Computed values

We ran r²SCAN+rVV10 on InGaAlSb3 in Imm2, no. 44 and found that its shear modulus of elasticity is 28.9 GPa, its elastic modulus (E) is 73.2 GPa, its Poisson coefficient is 0.27, its density is 5.21 g/cm^3, its modulus of hydrostatic compression is 52.7 GPa and its Ranganathan–Ostoja-Starzewski anisotropy index is 0.47.
When C24H30Ho2O18P6 in P-1 is calculated with r²SCAN+rVV10, the shear modulus of elasticity is 9.3 GPa, the elastic modulus (E) is 24.0 GPa, the Poisson coefficient is 0.29, the density is 2.30 g/cm^3, the modulus of hydrostatic compression is 17.7 GPa and the Ranganathan–Ostoja-Starzewski anisotropy index is 2.5.
We ran r2SCAN meta-GGA on Pt2CuGa in Cmmm, no. 65 and found that its shear modulus of elasticity is 68.7 GPa, its elastic modulus (E) is 186 GPa, its Poisson coefficient is 0.35, its density is 15.5 g/cm^3, its modulus of hydrostatic compression is 212 GPa and its Ranganathan–Ostoja-Starzewski anisotropy index is 0.66.
When Cs2NaLuF6 in Fm-3m is calculated with r2SCAN meta-GGA, the shear modulus of elasticity is 21.5 GPa, the elastic modulus (E) is 54.5 GPa, the Poisson coefficient is 0.27, the density is 5.32 g/cm^3, the modulus of hydrostatic compression is 39.2 GPa and the Ranganathan–Ostoja-Starzewski anisotropy index is 0.00.
We ran r2SCAN meta-GGA on double perovskite Sr2NdBiO6 and found that its shear modulus of elasticity is 60.3 GPa, its elastic modulus (E) is 155 GPa, its Poisson coefficient is 0.29, its density is 6.65 g/cm^3, its modulus of hydrostatic compression is 122 GPa and its Ranganathan–Ostoja-Starzewski anisotropy index is 0.22.
When Pd4SnSb12 in Im-3, no. 204 is calculated with r²SCAN+rVV10, the shear modulus of elasticity is 25.4 GPa, the elastic modulus (E) is 69.1 GPa, the Poisson coefficient is 0.36, the density is 7.79 g/cm^3, the modulus of hydrostatic compression is 82.4 GPa and the Ranganathan–Ostoja-Starzewski anisotropy index is 0.51.
We ran r2SCAN meta-GGA on BaSnV2O8 in C2/m and found that its shear modulus of elasticity is 29.6 GPa, its elastic modulus (E) is 74.6 GPa, its Poisson coefficient is 0.26, its density is 4.24 g/cm^3, its modulus of hydrostatic compression is 41.6 GPa and its Ranganathan–Ostoja-Starzewski anisotropy index is 1.4.
We ran r²SCAN+rVV10 on Zn3Te2Se in Cc, no. 9 and found that its shear modulus of elasticity is 26.6 GPa, its elastic modulus (E) is 69.0 GPa, its Poisson coefficient is 0.30, its density is 5.62 g/cm^3, its modulus of hydrostatic compression is 56.6 GPa and its Ranganathan–Ostoja-Starzewski anisotropy index is 0.75.
We ran r²SCAN+rVV10 on PtTe2F in C2/m, no. 12 and found that its shear modulus of elasticity is 18.0 GPa, its elastic modulus (E) is 46.9 GPa, its Poisson coefficient is 0.30, its density is 8.63 g/cm^3, its modulus of hydrostatic compression is 31.7 GPa and its Ranganathan–Ostoja-Starzewski anisotropy index is 6.8.
We ran r2SCAN meta-GGA on La3SbO7 in P-1 and found that its shear modulus of elasticity is 64.4 GPa, its elastic modulus (E) is 168 GPa, its Poisson coefficient is 0.30, its density is 6.41 g/cm^3, its modulus of hydrostatic compression is 141 GPa and its Ranganathan–Ostoja-Starzewski anisotropy index is 0.16.
When Ca3ZnAl3Ge2 in P-62m, no. 189 is calculated with r2SCAN meta-GGA, the shear modulus of elasticity is 45.3 GPa, the elastic modulus (E) is 109 GPa, the Poisson coefficient is 0.20, the density is 3.65 g/cm^3, the modulus of hydrostatic compression is 61.5 GPa and the Ranganathan–Ostoja-Starzewski anisotropy index is 0.24.
When Nb2Ga3Al3 in P-4m2, no. 115 is calculated with r2SCAN meta-GGA, the shear modulus of elasticity is 107 GPa, the elastic modulus (E) is 256 GPa, the Poisson coefficient is 0.19, the density is 6.34 g/cm^3, the modulus of hydrostatic compression is 137 GPa and the Ranganathan–Ostoja-Starzewski anisotropy index is 0.10.